According to PBEsol on HSE06 geometries, Ge on Al's site next to Mg on Al's site in α-Al2O3 [R-3c] (charge -1, spin 1/2, about C3 symmetry) (remark: this charge is never the stable one) has a summed spin population Σρ(Al) of 0.03 electrons, a summed spin population Σρ(Ge) of 0.37 electrons, a summed spin population Σρ(Mg) of 0.00 electrons and a summed spin population Σρ(O) of 0.60 electrons.

At the r²SCAN on HSE06 geometries level, Mg replacing Al paired with O replacing N (MgAl–ON) in 2H-AlN (charge +1, spin 1/2, about Cs symmetry) shows a summed spin population Σρ(Al) of -0.01 electrons, a summed spin population Σρ(Mg) of 0.02 electrons, a summed spin population Σρ(N) of 0.99 electrons and a summed spin population Σρ(O) of 0.00 electrons.

According to DD-PBE0 on HSE06 geometries, Al replacing Hf paired with Ta replacing Hf (AlHf–TaHf) in ordered Hf<sub>0.5</sub>Zr<sub>0.5</sub>O<sub>2</sub> [Pc, monoclinic] (polar orthorhombic phase, Hf and Zr in alternate (001) planes, charge +1, spin 1/2, about C1 symmetry) has a summed spin population Σρ(Al) of -0.01 electrons, a summed spin population Σρ(Hf) of -0.01 electrons, a summed spin population Σρ(O) of 1.03 electrons, a summed spin population Σρ(Ta) of 0.00 electrons and a summed spin population Σρ(Zr) of -0.01 electrons.